DFT results

- karelianite (V2O3), -3.6% biaxial (10-10) strain at constant perpendicular cell length: PET-OMat-S (machine-learned potential) E_strain 40.52 meV per atom, average in-plane stress (tensile positive) -18.19 GPa
- monoclinic Ca2PbBr6 in No. 12, +2.4% isotropic strain within the (001) plane: rVV10 E_strain 3.671 meV per atom, average in-plane stress (tensile positive) 0.703 GPa
- alpha-B, uniaxially strained by +1.5% along [11-20]: r2SCAN meta-GGA E_strain 1.968 meV per atom, uniaxial tensile stress (negative in compression) 5.805 GPa
- Hg4Se3Te in R3m, -2.4% biaxial strain in the (11-20) plane: HSE06 hybrid DFT E_strain 8.573 meV per atom, average in-plane stress (tensile positive) -1.871 GPa
- Al8P4As3Sb in P3m1, -2.25% uniaxial strain along [11-20], other dimensions held: SevenNet-0 (machine-learned potential) E_strain 4.288 meV per atom, uniaxial tensile stress (negative in compression) -2.680 GPa
- rhombohedral La2Ge2Se in No. 166, sheared by +1.5% between the [0001] and [11-20] axes: PET-OMat-S (machine-learned potential) E_strain 0.743 meV per atom, τ 0.599 GPa
- Th2NAsO in P3m1, +1.5% biaxial strain in the (0001) plane: SCAN+rVV10 E_strain 6.473 meV per atom, average in-plane stress (tensile positive) 3.520 GPa
- orthorhombic ZrGeO4 in No. 65, +1.6% biaxial (010) strain at constant perpendicular cell length: r2SCAN meta-GGA E_strain 11.07 meV per atom, average in-plane stress (tensile positive) 10.11 GPa
- ThSi2-type YSi2 in No. 141, +1.5% isotropic strain within the (001) plane: PET-OMat-S (machine-learned potential) E_strain 1.917 meV per atom, average in-plane stress (tensile positive) 0.875 GPa
- rosiaite-type CaSb2O6, -4.5% biaxial (0001) strain at constant perpendicular cell length: PET-OMat-S+D3(BJ) (machine-learned potential) E_strain 68.62 meV per atom, average in-plane stress (tensile positive) -19.97 GPa
- orthorhombic ordered AlP0.5As0.5 in No. 26, uniaxially strained by +1.5% along [100]: GFN1-xTB (tight binding) E_strain 1.325 meV per atom, uniaxial tensile stress (negative in compression) 1.305 GPa
- tetragonal TiPtNiZn in No. 119, uniaxially strained by -1.5% along [100]: HSE06 hybrid DFT E_strain 0.679 meV per atom, uniaxial tensile stress (negative in compression) -1.087 GPa